First-principles data

Within DFT-r2SCAN, La2Pd2Ga4SiGe in Pmm2 (periodic 1/1 multilayer) is found to have an average distance from Ge to its 5 nearest neighbors of 2.570 Å.
CaCoAuSiGe in Imm2 (periodic 1/1 multilayer) was studied in DFT-PBEsol, where its average distance from Ge to its 5 nearest neighbors equals 2.486 Å.
Y2Co3RuSi2Ge2 in Pm (periodic 2/2 multilayer) was studied in DFT-PBEsol, where its average distance from Ge to its 5 nearest neighbors equals 2.371 Å and its average distance from Si to its 5 nearest neighbors equals 2.328 Å.